Computed values

According to PET-OMAD-S (machine-learned potential), ordered MgSnS₁.₅Se₀.₅ (R-3m, no. 166) has an E_form of -0.92 eV atom⁻¹. According to MACE-MPA-0 (machine-learned potential), LaScO₃ (R-3c, no. 167) has an E_form of -3.66 eV atom⁻¹. According to PBEsol, Mg₄La₄BiSb₃O₂ (Amm2, no. 38) has an E_form of -1.37 eV atom⁻¹. According to PET-MAD-S 1.6 (machine-learned potential), ordered Cd₀.₂Hg₀.₈S₀.₄Se₀.₆ (Imm2, no. 44) has an E_form of -0.34 eV atom⁻¹. According to HSE06, Ge4Se5S (C2/m) (remark: doubtful: it includes the strain energy of another functional's geometry) has an E_form of -0.10 eV atom⁻¹. At the LDA level, C₆H₁₂CuN₂O₈ (P-1, no. 2) (remark: doubtful: it includes the strain energy of another functional's geometry) shows an E_form of -0.76 eV atom⁻¹. At the PBEsol level, Co3Ge2 (R-3m) shows an E_form of -0.24 eV atom⁻¹. According to PBEsol, Zr3GaC (Pm-3m) has an E_form of -0.60 eV atom⁻¹. At the r2SCAN level, TaPtSi (Pnma, no. 62) shows an E_form of -0.75 eV atom⁻¹. At the OFR2 level, Sc₅Ag₄Tl (P4/mmm, no. 123) shows an E_form of -0.29 eV atom⁻¹. According to HSE06, RuIn₃ (P4₂/mnm, no. 136) has an E_form of -0.29 eV atom⁻¹. According to r2SCAN, W₂RuPt₉ (P4/mmm, no. 123) has an E_form of -0.05 eV atom⁻¹.